First-principles data

compound  space group  functional  lowest optical phonon frequency at Γ (imaginary shown as negative) [cm^-1]
Sc6InAlN8  P-42m  PET-OMAD-S (machine-learned potential)  113.3